Task: estimate the DFT (PBE) result for cubic Pd (palladium) [No. 225].
Answer: C44 69.81 GPa, Poisson's ratio (Hill) 0.381, longitudinal sound velocity v_l (polycrystalline) 4.407 km/s, transverse sound velocity v_t of the polycrystalline aggregate 1.934 km/s and θ_D from the mean sound velocity 262.0 K
Measurements on it find a C44 of 71.7 GPa (fcc, 298 K), a Poisson's ratio of 0.39 (fcc, 298 K, annealed), a longitudinal speed of sound of 4540 m/s, or 4.54 km/s (fcc, 293 K), a transverse speed of sound of 2.005 km/s (cubic, 0 K) and a Debye temperature of 275 K (fcc, calorimetric, approximate).

Task: estimate the WC result for monoclinic CuMgS2 [No. 12] (remark: without LO-TO splitting).
Answer: highest Γ-point phonon frequency 323 cm^-1

Q: What does DFT (PBEsol) give for In5Al2PAs6 [Imm2] (-1% biaxial strain in the (001) plane)?
A: The V/N is 26.0 Å³/atom.

Q: What does EAM (force field) give for CoCu [Cmmm]?
A: The V/N is 11.4 Å³/atom.